First-principles data

Within GGA-PBEsol, fcc Co (non-spin-polarized) (remark: doubtful) is found to have an E − E(FM start) of 129.4 meV per Co atom.
L11 CoPt (R-3m) (spins alternating (11-20) planes) was studied in GGA-PBE (remark: doubtful: it includes the strain energy of another functional's geometry), where its E − E(FM start) equals 275.9 meV per Co atom.